clean (111) surface of aluminum, F atom (bonded to Mo, and to Al of the surface; one of 3 alike) of intact adsorbed MoF6, at a coverage of 0.91/nm² by RPBE ΔSCF on r2SCAN+rVV10 geometries (remark: not checked against measurements; at best metastable, as a reacted form is lower) → core-level F 1s binding-energy shift (relative to F bonded to Mo in gaseous MoF6, after adding the adsorbate-free surface's work function) -3.73 eV
amorphous SiO2 with 4.1 OH per nm², band of the O-H stretch of hydrogen-bonded OH bonded to Hf and Si (one mode per cell) at the reacting site after the step O-H* + (O)2Hf(NEtMe)2* → (O)3Hf(NEtMe)* + HNEtMe (earlier: Hf(NEtMe)4 binds at O-H and loses NEtMe as HNEtMe, then the grafted group loses NEtMe as HNEtMe to another O-H), 1.5 nm² cell by r2SCAN+rVV10 (remark: such values missed their lab check in r2SCAN+rVV10; one small patch, and a learned potential made the glass; the product may have lower forms) → harmonic wavenumber 3569 cm-1, harmonic wavenumber with D in place of H 2598 cm-1
monoclinic HfO2 (space group #14), defect pair of a lithium interstitial and a hafnium-site vacancy, charge -1, atom: Li with 5 O at 1.94 to 2.30 Å, part of the defect by r2SCAN ΔSCF (remark: such values missed their lab check, which had only other elements) → core-level Li 1s binding-energy shift (relative to Li on Hf's site at charge -3) 0.51 eV, initial-state part of the Li 1s shift (relative to Li on Hf's site at charge -3) 0.52 eV, final-state (screening) part of the Li 1s shift (relative to Li on Hf's site at charge -3) -0.01 eV
reconstructed hydroxylated (0001) surface of hexagonal La2O3, carrying OH groups, following adsorption of 6.7 HF per nm², removal of one surface atom as H2O(g), 1.20 nm² slab cell by r2SCAN+rVV10 (remark: not checked against measurements; a rebuilt layer, which a real surface needn't reach; an upper bound) → removal energy (at the easiest site found, with any ligands taken from the surface) 1.08 eV
t-phase ZrO2 (space group P42/nmc) with 12.5 cation% La and 6.25 cation% W, zero external stress, random alloy modelled by one Zr26La4W2O64 SQS by r2SCAN+rVV10 (remark: this method missed its lab check; the tetragonal cell is distorted, and is tetragonal only on average) → energy relative to the polar Pca21 phase -35.8 meV per formula unit
the fourth intermediate in the aqueous cleavage of the Si-N bond of Si(NH2)2(OH)-N(SiH3)2 (a cluster model of silicon nitride) by HF with H3PO4, 3 further explicit waters, etchant at 1 mol/L, its parts already together, associative path; at this point: adduct by ωB97M-V/SMD//B3LYP-D4 → Si-N Wiberg bond order (bond to the leaving group) 0.70, intrinsic atomic orbital charge on the central Si 1.85 e, intrinsic atomic orbital charge on the leaving N -1.35 e, Si-F Wiberg bond order (new bond) 0.59
gas-phase reaction [Y(OMe)3]2 → 2 Y(OMe)3 by PBE0-D3(BJ) (remark: not checked against measurements) → reaction entropy at 298 K and 1 bar 195 J/(mol K)
o-Hf0.5Zr0.5O2(100) on a-SiO2, Hf atom (bonded to 5 O at 1.99 to 2.46 Å and 2 F at 2.16 to 2.26 Å; bonded to the added F; 0.7 Å into the orthorhombic Hf0.5Zr0.5O2 from the interface) at an O vacancy with added 2 F (charge 0; 0.7 Å into the orthorhombic Hf0.5Zr0.5O2 from the interface) in a stack by HSE06 (remark: one small model of the interface; the alloy is an ordered stand-in) → intrinsic-atomic-orbital (IAO) charge of Hf (ground state) 1.70 e
a 4-layer stack of GaSe in AbbA BccB CbbC BccB stacking, sites lettered from the bottom, anions in capitals by optB86b-vdW (remark: not checked against measurements) → mean electrostatic potential at layer 2's atoms minus layer 1's (from the bottom) -13.8 mV, mean electrostatic potential at layer 3's atoms minus layer 2's (from the bottom) -0.1 mV, mean electrostatic potential at layer 4's atoms minus layer 3's (from the bottom) -10.9 mV
alpha-Al2O3, rhodium-for-aluminum substitution, charge -3, spin 1/2, about C1 symmetry, nucleus: O with 3 Al at 1.77 to 1.87 Å and 1 Rh at 2.06 Å, 2.06 Å from the atom with the most spin by DD-PBE0 on HSE06 geometries (remark: this charge is never the stable one) → isotropic ¹⁷O hyperfine coupling a -2.71 MHz, axial ¹⁷O hyperfine coupling b (A∥ = a + 2b) -4.19 MHz, quadrupole coupling eQVzz/h of ¹⁷O -1.76 MHz, net spin on the atom (in its Voronoi cell) 0.025 electrons
CH2CC(a) → CHCC(a) + H(a) on Ti5Si3(0001)-Si/Ti by rev-vdW-DF2 (remark: not checked against measurements; the program warned about an electronic state) → reaction energy (each species adsorbed separately) -1.16 eV
gas-phase abstraction Al(N(CH3)2)3 + O → Al(CH3NCH2)(N(CH3)2)2 + OH by PW6B95-D3(BJ)//ωB97X-D3(BJ) (remark: the same calculation in ωB97M-V missed its lab check on activation energies; the saddle lies below the separated products) → activation enthalpy at 298 K (from separated reactants, triplet path) -196.6 kJ/mol